Simulation summary

Task: estimate the the study of adsorption in HSE06 (starting from r2SCAN's structures) result for the MoTaTi(20$\bar{1}$) surface (C2/m, No. 12).
Answer: ΔE_H* (HSE06) -1.17 eV, ΔE_N* (HSE06) -3.11 eV and E$_{ads}$(H) − E$_{ads}$(N) (HSE06) 1.94 eV

Task: estimate the the study of adsorption in HSE06 (starting from r2SCAN's structures) result for the GaCr$_{3}$N(100) surface (P$\bar{4}$m2, No. 115).
Answer: ΔE_H* (HSE06) -0.11 eV, ΔE_N* (HSE06) -0.49 eV and E$_{ads}$(H) − E$_{ads}$(N) (HSE06) 0.39 eV